Simulation summary

organosilicate glass (SiCOH) with two methyl groups to three Si (modelled as Si27C18O45H54), reaction Si-CH3 + H2 → Si-H + CH4 of one molecule with one Si-CH3 bond, at one 1.84 Å bond picked for a low transition state, with the attacked Si bonded to 3 O and 1 C, and the leaving C to 3 H and 1 Si at angles of 110°, 111° and 112° to the bond
functional: r²SCAN on r²SCAN+rVV10 geometries
remark: barely checked against measurements; the glass is a bond-switching model; other bonds change too; probably about 0.2 eV too low, to judge by coupled cluster on molecules
transition-state energy (relative to the free gas and the empty glass): 2.97 eV
activation barrier (from the molecule's lowest state beside the bond): 3.00 eV

Cu [Fm-3m], F bound to a monovacancy, equilibrated vacancies, P_F2 = 1 bar, provided no compound phase forms
functional: RPBE on rescaled r²SCAN geometries
remark: not checked against measurements; it has a very soft mode at the vacancy, so its vibrations are rough; beyond the dilute limit, so only a formal value
log10 of the solubility in F atoms per host atom (100 °C): 4.6
log10 of the solubility in F atoms per host atom (400 °C): 1.7
log10 of the solubility in F atoms per host atom (800 °C): 0.5

thermal ALD of Ir on Ir(111) from Ir(MeCp)(chd), then O2, then CH3OH, doses: 10 Pa for 2 s then 100 Pa for 10 s then 100 Pa for 10 s, with 5 s purges, chd: 1,3-cyclohexadiene
functional: a mean-field microkinetic model on r²SCAN+rVV10//rev-vdW-DF2 (worse than guessing on published processes)
remark: this model missed its lab check; the model has no sink for the precursor's carbon, so any that stays limits growth; no growth of Ir; that may be false, as this functional puts deposition too far uphill
net Ir growth per cycle (400 °C): 0.00 atoms/nm²

initially bare Si(100), with buckled dimers (p(2×2)), after adding 13.5 F per nm², one impact of a neutral 50 eV Ar atom, incident at 75° from the normal, on a line that passes 1.42 Å from F 0.9 Å above the top and 1.69 Å from F 0.3 Å above the top, slab at 0 K, depths below the host's highest atom, negative above it
functional: r²SCAN molecular dynamics
remark: one trajectory, not a mean
kinetic energy of the projectile (at 0.8 fs): 50.02 eV
kinetic energy of the projectile (at 5 fs): 50.03 eV
kinetic energy of the projectile (at 9.2 fs): 50.00 eV
kinetic energy of the projectile (at 13.4 fs): 49.80 eV
kinetic energy of the projectile (at 17.6 fs): 49.32 eV
kinetic energy of the projectile (at 21.8 fs): 49.00 eV

OH-terminated amorphous HfO2 (6.7 OH nm⁻²), reaction Hf(NMe2)4 → HfC8H24N4(H)* (in which the surface's O-H bond parts, with what it took from the surface in brackets; Hf(NMe2)4 = tetrakis(dimethylamido)hafnium) at a full inhibitor layer of methanesulfonic acid (bound by MeSO3H + OH* → CH3SO3* + H2O; 4.2 per nm²), in-plane cell area 1.19 nm²
functional: HSE06-D3(BJ)//r²SCAN+rVV10
remark: not checked against measurements; one patch of a glass that a learned potential made; other bonds change too
transition-state energy (relative to the separated reactants): 0.77 eV
activation barrier (from the adsorbed state): 1.71 eV
shift of the transition-state energy by the inhibitor (inhibited less uninhibited surface, each at its best site): 3.24 eV

4H-SiC, Ta interstitial (Ta(i)), net magnetization 1 μB (q = 0), 0 μB (q = -1)
functional: HISS
remark: such values missed their lab check
emission width at 0 K (hole capture at charge -1): 0.41 eV

process e⁻ + MoO(OH) → MoO⁻ + OH (DEA, gas phase)
functional: r²SCAN-D4//ωB97X-D3(BJ)
remark: not checked against measurements; a ground state's spin is unsure
thermochemical threshold energy at 0 K: 4.00 eV

the reaction Ta(Cp)* + H* → Ta* + CpH* on Al-terminated Al3Ta(110)
functional: optB88-vdW//rev-vdW-DF2
remark: the same calculation in rev-vdW-DF2 missed its lab check; only an estimate, as no saddle converged
activation barrier from the separately adsorbed reactants: 2.75 eV

OH-terminated α-cristobalite SiO2(101) bearing 4.9 single Si–OH groups per square nanometer, F atom (in C2H5F4W; bonded to W; accepting an H bond from O; one of 3 alike) of the adsorbed product of the step O-WF5* + BEt3 → O-WEtF4* + BEt2F (earlier: WF6 binds at O-H and loses F as HF), surface concentration Γ = 0.61 nm⁻²
functional: r²SCAN on r²SCAN+rVV10 geometries
remark: the product may have lower forms
Bader charge of F (ground state): -0.63 e
Bader charge of F (with the core hole, counting its charge): 0.03 e
adsorbate's gain of Bader electrons with the core hole (which overstates the charge transfer): 0.15
range of the initial-state F 1s shifts over the like atoms (highest less lowest): 0.45 eV

the reaction SiFI2* → SiFI* + I* on Si-terminated hexagonal MoSi2(10-11)
functional: RPBE//rev-vdW-DF2
remark: an adsorbate has partly split; the surface itself rearranges
activation barrier from the adsorbed reactant: 0.20 eV

wurtzite AlN, native N interstitial (N(i)), charge +1, spin 1, about Cs symmetry, nucleus: Al with 4 N at 1.85 to 1.92 Å, 1.92 Å from the atom with the most spin
functional: r²SCAN on HSE06 geometries
quadrupole coupling eQVzz/h of ²⁷Al: 14.2 MHz
net spin on the atom (in its Voronoi cell): 0.034 electrons

isolated neutral Kr–Bi diatomic system, lowest-energy state found, with respect to the isolated atoms
functional: scalar-relativistic r²SCAN
remark: not checked against measurements
interaction energy (0.8 Å apart): 702.0 eV
interaction energy (0.9 Å apart): 438.0 eV
interaction energy (1 Å apart): 280.9 eV

(C, O)-codoped wurtzite Al0.75Sc0.25N (2.08% and 2.08% of anion sites, respectively), zero stress, single Al36Sc12CN46O SQS, monodomain state
functional: PBEsol
remark: not checked against measurements
elastic constant C11: 313 GPa
elastic constant C12: 149 GPa
elastic constant C13: 126 GPa
elastic constant C33: 216 GPa
elastic constant C44: 101 GPa

product complex of the gas-phase silylation Cu(dmap)2 + SiH4 → Cu(SiH3)(dmap) + Hdmap, doublet; Hdmap: 1-dimethylamino-2-propanol, dmap: 1-dimethylamino-2-propoxide
functional: PW6B95-D3(BJ)//ωB97X-D3(BJ)
remark: not checked against measurements
enthalpy at 298 K relative to the separated reactants: 16.4 kJ/mol

breakdown of CHCHCCH already adsorbed on rhodium (211) into CHCHC* and CH*
functional: r²SCAN+rVV10//rev-vdW-DF2
remark: the same calculation in rev-vdW-DF2 missed its lab check; the slab's lower magnetic state isn't used
activation barrier from the adsorbed reactant: 0.66 eV

amorphous In-Ga oxide (In:Ga = 2:1), O atom (bonded to 3 In; 2.70 Å from the defect) at interstitial H (charge -1; as H on metal; nearest metals In at 1.9 Å, In at 1.9 Å, In at 2.8 Å, In at 3.0 Å and In at 3.3 Å)
functional: r2SCAN
remark: such values missed their lab check; a learned potential made the glass; usually not the lowest form at this charge; includes a lasting rearrangement of the glass
quadrupole coupling C_Q of ¹⁷O: 5.69 MHz
field-gradient asymmetry η: 0.26

regular network Al-O bond near the interface of a-InGaZn4O7 with an a-Al2O3 overlayer, 1.3 Å into the amorphous Al2O3 from interface 2, total charge 0, reaction: Al-O + H2 → Al-H + H-O
functional: r²SCAN+rVV10
remark: one path at one site in one model; more than one step, with one saddle converged; not checked against measurements
energy of the transition state relative to the neutral site alone and H2 in the gas: 2.88 eV

AlF3 bulk [R-3c], etch reaction AlF3(s) + Hacnac(g) → AlF2(acnac)(g) + HF(g) (acnac = 4-iminopent-2-en-2-olate)
functional: rev-vdW-DF2//r²SCAN+rVV10
remark: only r2SCAN+rVV10 has a lab check's verdict
overall reaction energy per atom removed: 1.89 eV

amorphous Al2O3 with 7.2 F per nm², inhibitor layer of (dimethylamino)trimethylsilane (bound by SiMe3(NMe2) → SiMe3(NMe2)*), 1.11 nm² cell
functional: ωB97M-V//r²SCAN+rVV10
remark: r2SCAN+rVV10 missed its lab check on layers' densities and losses; one more molecule would fit; one patch of a glass that a learned potential made; the slab has a lower form
reaction energy per added molecule (from 0 to 0.9 per nm²): -2.00 eV
reaction energy per added molecule (from 0.9 to 1.8 per nm²): -0.85 eV

Li2Rh3B2 [Pbam], r2SCAN-optimized geometry with lattice parameters c < a < b
functional: HSE06 + Boltzmann transport with a constant mean free path
remark: not checked against measurements
transverse orbital magnetoresistance Δρ/ρ (averaged over three axes, with field times mean free path at 100 T nm): 1.1 %
transverse orbital magnetoresistance Δρ/ρ (averaged over three axes, with field times mean free path at 1000 T nm): 30 %
longitudinal orbital magnetoresistance Δρ/ρ (averaged over three axes, with field times mean free path at 100 T nm): 0.34 %
longitudinal orbital magnetoresistance Δρ/ρ (averaged over three axes, with field times mean free path at 1000 T nm): 9.0 %

Zr(NEtMe)4 adsorbed on bare NiSi(010), in the setting Pnma, whose b is the shortest axis, not dissociated, surface concentration 0.44E14 cm-2
functional: r²SCAN+rVV10
remark: partly dissociated, with a bond stretched by over 18%; the thin slab distorts; the surface is metastable, as it has a lower form
shortest bond from adsorbate Zr to surface Si: 3.09 Å
shortest bond from adsorbate Zr to surface Ni: 2.99 Å
shortest bond from adsorbate N to surface Si: 1.84 Å
largest change in Zr-N bond length on adsorption: 0.378 Å
largest change in C-N bond length on adsorption: 0.062 Å
largest change in C-H bond length on adsorption: -0.013 Å

bare IrO2(110) surface, etch step CH3Cl(g) → CH3 (on 1 Ir) + Cl (on 1 Ir) (CH3Cl breaking its C-Cl bond), 1.20 nm² slab cell
functional: r²SCAN+rVV10
remark: not checked against measurements
activation barrier (from the adsorbed state): 0.88 eV
transition-state energy (relative to the separated reactants): -0.73 eV
reverse barrier: 1.81 eV

an isolated pair of neutral Be and Fe atoms, lowest electronic state found, classical scattering by the repulsive part of the potential, by centre-of-mass energy
functional: scalar-relativistic MP2
remark: not checked against measurements; less sure, as one determinant describes the pair poorly; far from CCSD(T), as second order isn't enough
momentum-transfer cross section (at 100 eV): 1.61 Å²
momentum-transfer cross section (at 300 eV): 0.875 Å²
momentum-transfer cross section (at 1000 eV): 0.366 Å²
momentum-transfer cross section (at 3000 eV): 0.145 Å²

hydroxylated m-ZrO2(-111) slab with 4.5 bridge-bonded OH per nm² of surface, Si atom (bonded to 2 N and 2 C) of intact adsorbed SiMe2(NMe2)2, surface concentration Γ = 0.75 nm⁻²
functional: HSE06 ΔSCF on r²SCAN+rVV10 geometries
remark: its lab check passed, but had no case like this; a bond of the surface opens
core-level Si 2p3/2 binding energy (from the vacuum level of the adsorbate-free surface, calibrated to one measured line): 106.31 eV